DFT results

With GGA-PBEsol, we obtain for In-doped layered hexagonal Zn0.67Mg0.33O with charge-compensating cation vacancies (In on 4.17%, vacancies on 2.08% of cation sites), layers held flat (zero stress, one Zn29Mg16In2O48 special quasirandom structure (SQS)) (remark: not checked against measurements) a unit-cell parameter a of 3.463 Å and a cell length c of 4.366 Å.